compound & case & theory & remark & harmonic wavenumber [cm-1] \\
\hline
SiO$_2$(101) (α-cristobalite, 4.9 single silanols/nm²) & band of the bend of OH bonded to Si (mixed with the rock of CH3 bonded to C; the higher in wavenumber of 2 such; one mode per cell) at the reacting site after the step O-HfCl3* + tBuOH → O-HfCl2(OtBu)* + HCl (earlier: HfCl4 binds at O-H and loses Cl as HCl), 1.6 nm² per periodic cell & r2SCAN+rVV10 & such values missed their lab check in r2SCAN+rVV10; the product may have lower forms & 1050 \\